According to HISS + transition-state theory with r²SCAN prefactors, hydrogen interstitial (H_i) in low-density amorphous InGaZnO4, density 5.24 g/cc (168-atom supercell, sample 4) (remark: a learned potential made the glass; the activation energy is too high, to judge by measurements; the highest saddle's energy is only estimated) has a trap-limited defect diffusivity at 100 °C as log10(D in cm²/s), E_F at the CBM, trapping in charge state -1 of -20.7, a trap-limited defect diffusivity at 200 °C as log10(D in cm²/s), E_F at the CBM, trapping in charge state -1 of -17.0, a trap-limited defect diffusivity at 300 °C as log10(D in cm²/s), E_F at the CBM, trapping in charge state -1 of -14.5 and a trap-limited defect diffusivity at 400 °C as log10(D in cm²/s), E_F at the CBM, trapping in charge state -1 of -12.8.
According to r²SCAN + transition-state theory, V_O in amorphous In-Ga-O (In:Ga = 1:2 at. ratio) (180-atom supercell, sample 5) (remark: a learned potential made the glass; not checked against measurements) has a log10 of the defect diffusivity in cm²/s, charge +2, 100 °C of -14.3, a log10 of the defect diffusivity in cm²/s, charge +2, 200 °C of -11.9, a log10 of the defect diffusivity in cm²/s, charge +2, 300 °C of -10.3 and a log10 of the defect diffusivity in cm²/s, charge +2, 400 °C of -9.2.
According to r²SCAN + transition-state theory, missing oxygen atom in the amorphous In2O3 network (180-atom supercell, sample 6) (remark: a learned potential made the glass; not checked against measurements; corrected for the glass's own relaxation) has a log10 of the defect diffusivity in cm²/s, charge +2, 100 °C of -14.8, a log10 of the defect diffusivity in cm²/s, charge +2, 200 °C of -11.8, a log10 of the defect diffusivity in cm²/s, charge +2, 300 °C of -10.0 and a log10 of the defect diffusivity in cm²/s, charge +2, 400 °C of -8.8.
At the HSE06 (relaxed in HSE06) + transition-state theory with r²SCAN prefactors level, interstitial H in amorphous Ga-Zn oxide (Ga:Zn = 1:5) (150-atom sample no. 1) (remark: a learned potential made the glass; the activation energy is too high, to judge by measurements) shows a log10 of the defect diffusivity in cm²/s, charge +1, 100 °C of -19.8, a log10 of the defect diffusivity in cm²/s, charge +1, 200 °C of -15.7, a log10 of the defect diffusivity in cm²/s, charge +1, 300 °C of -13.0 and a log10 of the defect diffusivity in cm²/s, charge +1, 400 °C of -11.2.
At the HSE06 + transition-state theory with r²SCAN prefactors level, a-In-Ga-Zn-O (In:Ga:Zn = 1:1:2) containing an H_i defect (162-atom supercell, sample 5) (remark: a learned potential made the glass; the activation energy is too high, to judge by measurements) shows a log10 of the defect diffusivity in cm²/s, charge +1, 100 °C of -18.9, a log10 of the defect diffusivity in cm²/s, charge +1, 200 °C of -15.2, a log10 of the defect diffusivity in cm²/s, charge +1, 300 °C of -12.8 and a log10 of the defect diffusivity in cm²/s, charge +1, 400 °C of -11.1.
At the DD-PBE0 + transition-state theory with r²SCAN prefactors level, interstitial H in amorphous In-Ga-Zn oxide (In:Ga:Zn = 1:1:4) (156-atom sample no. 4) (remark: a learned potential made the glass; the activation energy is too high, to judge by measurements) shows a log10 of the defect diffusivity in cm²/s, charge +1, 100 °C of -15.7, a log10 of the defect diffusivity in cm²/s, charge +1, 200 °C of -12.6, a log10 of the defect diffusivity in cm²/s, charge +1, 300 °C of -10.7 and a log10 of the defect diffusivity in cm²/s, charge +1, 400 °C of -9.3.
According to r²SCAN + transition-state theory, a-In-Ga-Zn-O (In:Ga:Zn = 1:4:1) containing an H_i defect (174-atom supercell, sample 2) (remark: a learned potential made the glass; the activation energy is too high, to judge by measurements) has a trap-limited defect diffusivity at 100 °C as log10(D in cm²/s), E_F at the CBM, trapping in charge state -1 of -18.7, a trap-limited defect diffusivity at 200 °C as log10(D in cm²/s), E_F at the CBM, trapping in charge state -1 of -15.1, a trap-limited defect diffusivity at 300 °C as log10(D in cm²/s), E_F at the CBM, trapping in charge state -1 of -12.8 and a trap-limited defect diffusivity at 400 °C as log10(D in cm²/s), E_F at the CBM, trapping in charge state -1 of -11.1.
According to DD-PBE0 + transition-state theory with r²SCAN prefactors, V_O in a-In-Ga-Zn-O (In:Ga:Zn = 1:3:6) (154-atom supercell, sample 4) (remark: a learned potential made the glass; not checked against measurements; corrected for the glass's own relaxation) has a log10 of the defect diffusivity in cm²/s, charge +2, 100 °C of -17.1, a log10 of the defect diffusivity in cm²/s, charge +2, 200 °C of -13.7, a log10 of the defect diffusivity in cm²/s, charge +2, 300 °C of -11.5 and a log10 of the defect diffusivity in cm²/s, charge +2, 400 °C of -9.9.